Simulation summary

## YInGa₄Sc₂N₈ (I4̄m2, #119)
DFT (PBE) results
harmonic mean of the directional hole effective masses: 1.445 m_e

## ZrSSe (P3m1, #156), ultrathin sheet, 5-layer-thick film
PBE+D3(BJ) results
harmonic mean of the directional hole effective masses: 0.220 m_e